According to AM05, AuPd2In [P-3m1] has a computed band gap of 0.00 eV.